Calculated properties

1. rhombohedral perovskite lanthanum aluminium oxide, Rh replacing Al: DD-RSH-CAM (remark: a charge may not be stable) minimum stable charge state -2 e
2. rutile MgF2 in P42/mnm, Se on F's site: DD-RSH-CAM (remark: a further charge may be stable; this method missed its lab check) minimum stable charge state -1 e
3. ordered In0.25Al0.75As in No. 215, Sn replacing In, alloy with ordered site occupancies: DD-RSH-CAM (remark: a charge may not be stable; this method missed its lab check) minimum stable charge state -1 e
4. ordered ZnSe0.25S0.75 in No. 215, Gd replacing Zn, alloy with ordered site occupancies: DD-RSH-CAM (remark: a further charge may be stable; this method missed its lab check) minimum stable charge state -1 e